DFT (PBEsol) run on SrGe₂Te₃ in Immm, orthorhombic (remark: without LO-TO splitting) finished: highest phonon wavenumber at q = 0 (without LO–TO splitting) = 192 1/cm
PET-OMat-S (machine-learned potential) run on MnPtNi2 in P4/mmm (remark: without LO-TO splitting) finished: highest phonon wavenumber at q = 0 (without LO–TO splitting) = 250 1/cm
DFT (PBEsol) run on Zr2Pd2InAs in I-42d (remark: without LO-TO splitting) finished: highest phonon wavenumber at q = 0 (without LO–TO splitting) = 228 1/cm
PET-MAD-S 1.6 (machine-learned potential) run on TiAgAl₃ in P3m1, trigonal (remark: without LO-TO splitting) finished: highest phonon wavenumber at q = 0 (without LO–TO splitting) = 353 1/cm